Computed values

Calculations on an O atom (bonded to 3 In and 1 Ga at 1.92 to 2.47 Å) in amorphous InGaZnO4 of low density (5.24 g/cm³) (defect-free, quenched sample 6) with HSE06 on r2SCAN geometries (remark: such values missed their lab check; a learned potential made the glass) yield a ¹⁷O NMR quadrupolar coupling parameter C_Q of 3.99 MHz.